Q: What does GW (G0W0@r²SCAN) give for C10H10Br6IN2P [C2/m] (at 3 GPa)?
A: The calculated bandgap energy is 2.22 eV.

Q: What does HSE06 give for TiMo3 [Fm-3m] (at 5 GPa)?
A: The calculated bandgap energy is 0.00 eV.